DFT results

| Crystal | Symmetry | Case | Functional | Result |
|---|---|---|---|---|
| (20-1)-oriented Sc2WMn3 surface | C2/m | terminated by a half layer of W, with Sc beneath | r2SCAN | atom-projected moment m of the W atoms closest to the surface 0.27 μ_B |
| SrCu3O4 | P4/mmm | (001) surface, ending in half a plane of Sr over Cu3O4 | r2SCAN | atom-projected moment m of the Cu atoms closest to the surface 0.54 μ_B |
| Ni3Pt | Pmmm | (001) surface, ending in half a plane of Ni over Ni and Pt | r2SCAN | atom-projected moment m of the Ni atoms closest to the surface 0.98 μ_B; atom-projected moment m of the Pt atoms closest to the surface 0.36 μ_B |
| Y8CoIn3 | P63mc | (10-10) surface, ending in 2 Y over Y | r2SCAN | atom-projected moment m of the Co atoms closest to the surface 0.16 μ_B |
| CaMoF6 | R-3 | (01-12) surface, ending in F over 2 F | r2SCAN+U | atom-projected moment m of the Mo atoms closest to the surface 1.03 μ_B |
| (011)-oriented SrFe3(PO4)3 surface | Imma | Sr-terminated, with 2 O, a half layer of Fe, O and 2 P beneath | r2SCAN+U | atom-projected moment m of the Fe atoms closest to the surface 3.26 μ_B |
| (10-10)-oriented TaMnSi surface | P-62m | Ta-terminated, with Si beneath | r2SCAN | atom-projected moment m of the Mn atoms closest to the surface 3.43 μ_B |
| (010)-oriented double perovskite Ca2FeSbO6 surface | - | terminated by 2 O, with Ca beneath | r2SCAN+U | atom-projected moment m of the Fe atoms closest to the surface 3.67 μ_B |